Computed values

vdW-DF-cx gives CuNi3(110) surface (P4/mmm) (7.0 Å thick layer) a magnetic moment of 0.44 μB per atom.